Computed values

We ran hybrid DFT (HSE06) on O interstitial close to the Si(111)/SiO₂ interface (9.0 Å into the Si from interface 2, bonded to 2 Si at charge 0) (remark: one site in one model) and found that its net spin moment (charge state 0) is 0.00 μB, its length of the O atom's shortest bond, to Si (charge state 0) is 1.610 Å and its intrinsic atomic orbital (IAO) charge of the O atom (charge state 0) is -0.92 e.

When interstitial oxygen near the interfaces of SiO₂ with the two polar faces of 4H-SiC (model 3) (0.7 Å into the amorphous SiO2 from interface 1, the Si face, (0001), of 4H-SiC against SiO2, bonded to 1 C + 1 Si at charge +2, bonded to 2 Si at charge -2) is calculated with hybrid DFT (HSE06) (remark: one site in one model), the net spin moment (charge state 0) is 0.00 μB, the length of the O atom's shortest bond, to C (charge state 0) is 1.413 Å and the intrinsic atomic orbital (IAO) charge of the O atom (charge state 0) is -0.60 e.